Calculated properties

- Zr2Ge (P-62m): r2SCAN formation energy from the elements -0.78 eV atom⁻¹
- La4Bi2PTe (P2/m): r2SCAN+rVV10 worst-axis resistivity scaling figure of merit ρ0 × λ 35.7 ×10⁻¹⁶ Ω m²
- Y4GaSeS2 (P2/m): r2SCAN worst-axis resistivity scaling figure of merit ρ0 × λ 26.7 ×10⁻¹⁶ Ω m²
- NaAuUS3 (Cmcm): r2SCAN effective mass of electrons 3.20 mₑ
- BaAu2As4 (Fddd): HSE06 theoretical VBM–CBM gap 0.62 eV
- La2GaSi3 (Imm2): r2SCAN elastic stiffness C11 118 GPa, elastic stiffness C12 51.3 GPa, elastic stiffness C13 61.3 GPa, elastic stiffness C22 111 GPa, elastic stiffness C23 53.8 GPa, elastic stiffness C33 174 GPa
- CaMnO2 (P4/mmm): r2SCAN+U formation energy from the elements -2.59 eV atom⁻¹
- Ir3InB2 (Pmma): r2SCAN ratio of absorption cross-section to particle volume for a small sphere suspended in water at wavelengths of 400 to 700 nm 12 μm²/μm³, ratio of absorption cross-section to particle volume for a small sphere suspended in water at wavelengths of 700 to 1350 nm 6.3 μm²/μm³
- Li3Sc2USe6 (C2/m): r2SCAN shifted to the HSE06 gap long-wavelength refractive index 2.92, high-frequency dielectric constant 8.50, refractive index at 589 nm 2.24, birefringence Δn at long wavelengths 0.605, optical birefringence at 589 nm 0.553, optical absorption edge at 1 μm⁻¹ (direct transitions only) 0.97 eV
- Ba3Cr2S6 (R-3c): HSE06 theoretical minimum direct band gap 2.18 eV
- ScPd8Bi2 (C2/m): r2SCAN N(EF) with SOC 0.44 per eV per atom
- CH6BeBr3P (Pc): HSE06 theoretical VBM–CBM gap 5.89 eV
- Y2ScSe4 (Imma): r2SCAN+rVV10 4d orbital population per Y atom (occupied states) 2.0, 3d orbital population per Sc atom (occupied states) 1.8, 4p orbital population per Se atom (occupied states) 4.7, normalized first moment of the occupied Se 4p projected density of states about EF -4.00 eV
- Ca8As5Cl (I-4): r2SCAN+rVV10 shifted to the HSE06 gap theoretical optical absorption onset relative to Eg 0.27 eV, optical absorption edge at 10 μm⁻¹ (direct transitions only) 2.53 eV, direct absorption coefficient at 589 nm 0.13 per μm, ideal solar cell efficiency η (thickness L = 0.5 μm, direct absorption) 15.4 %
- BaMgPdAl (R3m): r2SCAN Vzz(Al) 3.55 ×10²¹ V/m², ηQ(Al) 0.00, modulus of the aluminum nuclear quadrupole coupling e²Qq/h 12.6 MHz, highest nuclear quadrupole resonance frequency of aluminum 3.77 MHz
- Mg3Ag2Sn (P4/mmm): r2SCAN spectral width of the hyperbolic regime 0.00 eV, mean imaginary dielectric constant ε₂ due to interband transitions at wavelengths of 800 to 2500 nm 52
- RbLiCuBr4 (P-1): r2SCAN+U+rVV10 ⟨V_Bader⟩(Rb) 29.1 Å³, ⟨V_Bader⟩(Li) 3.9 Å³, ⟨V_Bader⟩(Cu) 13.8 Å³, ⟨V_Bader⟩(Br) 38.7 Å³
- C14H12BBrN2O2 (C2/m): r2SCAN+rVV10 c-axis hole effective mass 1.7 mₑ
- CoSc2IrO8 (Cmmm): r2SCAN+U R at λ = 450 nm 31 %, R at λ = 550 nm 34 %, R at λ = 633 nm 38 %, R at λ = 650 nm 38 %
- Tl2MnCrF6 (I4/mmm): r2SCAN+U theoretical minimum direct band gap 1.49 eV, theoretical band gap including spin-orbit coupling 1.17 eV
- Pm6TcO12 (R-3): r2SCAN shortest Tc–O distance 1.94 Å, shortest Pm–O distance 2.27 Å
- Nb3InSn (P2_1/m), 119Sn Mössbauer parameters: r2SCAN Sn Mössbauer isomer shift with respect to CaSnO3 or SnO2 1.66 mm/s, Sn quadrupole splitting 1.20 mm/s, Vzz(Sn) -12.7 ×10²¹ V/m², ηQ(Sn) 0.94
- SrRh2Ga5 (Immm): r2SCAN R at λ = 450 nm 56 %, R at λ = 550 nm 58 %, R at λ = 633 nm 61 %, R at λ = 650 nm 62 %
- LaMgAu2Zn2 (P-3m1): r2SCAN shortest Au–Zn distance 2.60 Å, shortest Mg–Zn distance 2.92 Å, shortest La–Au distance 3.30 Å